Computed values

Formula  System  Method  Remark  ¹¹⁵In nuclear quadrupole coupling constant (C_Q) [MHz]
amorphous InZnO_x (In/Zn = 5/1)  In atom (bonded to 5 O at 2.05 to 2.19 Å), sample 7, generated by quenching, no defect introduced  LAK on r2SCAN geometries  such values missed their lab check, which had only other elements; a learned potential made the glass; the sign means little, as η is near 1  162
amorphous In-Zn oxide (In:Zn = 2:1)  In atom (bonded to 6 O; 3.60 Å from the defect) at an O vacancy holding one H (charge +1; as H on metal; the missing O was bonded to 4 In; nearest metals In at 1.9 Å, In at 2.1 Å, In at 2.4 Å, In at 2.6 Å and In at 3.3 Å)  LAK on r2SCAN geometries  such values missed their lab check, which had only other elements; a learned potential made the glass  -126